formula, space group, case, functional, remark, result
aluminium nitride, P6₃mc, "ordered substitutional alloy with Ga occupying 1/4 of the Al sites, wurtzite structure, neutral Al3GaN4 cell of symmetry P3m1, Ga fills whole (0001) planes, in tension along [0001], other stresses relaxed", r²SCAN, -, transverse strain along [2-1-10] at 15% tensile strain -1.2 %; transverse strain along [2-1-10] at 16.2% tensile strain -1.2 %; transverse strain along [2-1-10] at 17.5% tensile strain -1.1 %
cubic cobalt disilicide, Fm-3m, "fluorite-type structure, in compression along [100], other stresses relaxed", r²SCAN, -, ε_trans along [010] at ε_axial = −0.8% 0.3 %; ε_trans along [010] at ε_axial = −2% 0.8 %; ε_trans along [010] at ε_axial = −4% 1.5 %; ε_trans along [010] at ε_axial = −6% 2.3 %; ε_trans along [010] at ε_axial = −8% 3.1 %; ε_trans along [010] at ε_axial = −10% 3.9 %
GaAs, F-43m, "ordered alloy with Y on 1 of 8 Ga sites, neutral Ga7YAs8 cell of symmetry F-43m, in tension along [111], other stresses relaxed", r²SCAN, -, transverse strain along [1-10] at 1% tensile strain -0.3 %; transverse strain along [1-10] at 2.5% tensile strain -0.6 %; transverse strain along [1-10] at 5% tensile strain -1.2 %; transverse strain along [1-10] at 7.5% tensile strain -1.7 %; transverse strain along [1-10] at 10% tensile strain -2.1 %; transverse strain along [1-10] at 12.5% tensile strain -2.5 %
monoclinic hafnium dioxide, P2₁/c, "baddeleyite structure, axes a < b < c, β = 100°, in compression along [001], other stresses relaxed", r²SCAN, -, ε_trans along [010] at ε_axial = −12% 2.7 %; ε_trans along [010] at ε_axial = −14% 2.9 %; ε_trans along [010] at ε_axial = −16% 3.3 %; ε_trans along [010] at ε_axial = −16.5% 3.3 %; ε_trans along [010] at ε_axial = −17% 3.4 %; ε_trans along [010] at ε_axial = −18% 3.7 %
germanium, Fd-3m, "ordered substitutional alloy with Si occupying 1/8 of the Ge sites, neutral Ge7Si cell of symmetry P-43m, in tension along [111], other stresses relaxed", r²SCAN, -, lateral strain ε_lat normal to the plane containing the load axis and [1-10] at 15% longitudinal tensile strain -1.2 %; lateral strain ε_lat normal to the plane containing the load axis and [1-10] at 17.5% longitudinal tensile strain -1.3 %; lateral strain ε_lat normal to the plane containing the load axis and [1-10] at 20% longitudinal tensile strain -1.5 %; lateral strain ε_lat normal to the plane containing the load axis and [1-10] at 22.5% longitudinal tensile strain -1.4 %
cubic aluminium, Fm-3m, "in compression along [111], other stresses relaxed", r²SCAN, past the first instability in r2SCAN, lateral strain ε_lat normal to the plane containing the load axis and [1-10] at 14% longitudinal compressive strain 7.6 %; lateral strain ε_lat normal to the plane containing the load axis and [1-10] at 15% longitudinal compressive strain 8.8 %; lateral strain ε_lat normal to the plane containing the load axis and [1-10] at 16% longitudinal compressive strain 10.2 %
elemental silicon, Fd-3m, "ordered substitutional alloy with Se occupying 1/16 of the Si sites, neutral Si15Se cell of symmetry F-43m, in tension along [111], other stresses relaxed", r²SCAN, the structure may change to another form before the highest stress, lateral strain ε_lat normal to the plane containing the load axis and [1-10] at 15% longitudinal tensile strain -2.5 %; lateral strain ε_lat normal to the plane containing the load axis and [1-10] at 17.5% longitudinal tensile strain -2.6 %; lateral strain ε_lat normal to the plane containing the load axis and [1-10] at 18.8% longitudinal tensile strain -2.6 %; lateral strain ε_lat normal to the plane containing the load axis and [1-10] at 20% longitudinal tensile strain -2.6 %
cubic ruthenium monoaluminide, Pm-3m, "in tension along [211], other stresses relaxed", r²SCAN, "run without spin, though a magnetic state lies lower at the highest stress", transverse strain along [01-1] at 1% tensile strain -0.3 %; transverse strain along [01-1] at 2.5% tensile strain -0.8 %; transverse strain along [01-1] at 5% tensile strain -1.6 %; transverse strain along [01-1] at 7.5% tensile strain -2.4 %; transverse strain along [01-1] at 10% tensile strain -3.2 %; transverse strain along [01-1] at 12.5% tensile strain -3.9 %
gallium(III) nitride, P6₃mc, "ordered substitutional alloy with Al occupying 1/4 of the Ga sites, wurtzite structure, neutral Ga3AlN4 cell of symmetry P3m1, Al fills whole (0001) planes, in tension along [0001], other stresses relaxed", r²SCAN, -, transverse strain along [2-1-10] at 1% tensile strain -0.2 %; transverse strain along [2-1-10] at 2.5% tensile strain -0.4 %; transverse strain along [2-1-10] at 5% tensile strain -0.8 %; transverse strain along [2-1-10] at 7.5% tensile strain -1.0 %; transverse strain along [2-1-10] at 10% tensile strain -1.2 %; transverse strain along [2-1-10] at 12.5% tensile strain -1.3 %
cubic metallic rhodium, Fm-3m, "in compression along [111], other stresses relaxed", r²SCAN, "run without spin, though a magnetic state lies lower at the highest stress", ε_trans along [1-10] at ε_axial = −0.8% 0.2 %; ε_trans along [1-10] at ε_axial = −2% 0.5 %; ε_trans along [1-10] at ε_axial = −4% 1.0 %; ε_trans along [1-10] at ε_axial = −6% 1.6 %; ε_trans along [1-10] at ε_axial = −8% 2.4 %; ε_trans along [1-10] at ε_axial = −10% 3.4 %
SiC, F-43m, "in tension along [111], other stresses relaxed", r²SCAN, -, lateral strain ε_lat normal to the plane containing the load axis and [1-10] at 15% longitudinal tensile strain -0.5 %; lateral strain ε_lat normal to the plane containing the load axis and [1-10] at 17.5% longitudinal tensile strain -0.4 %
LiNbO3, R3c, "LiNbO3-type structure, in tension along [0001], other stresses relaxed", r²SCAN, -, transverse strain along [2-1-10] at 1% tensile strain -0.3 %; transverse strain along [2-1-10] at 2.5% tensile strain -0.6 %; transverse strain along [2-1-10] at 5% tensile strain -1.2 %; transverse strain along [2-1-10] at 7.5% tensile strain -1.6 %; transverse strain along [2-1-10] at 10% tensile strain -2.0 %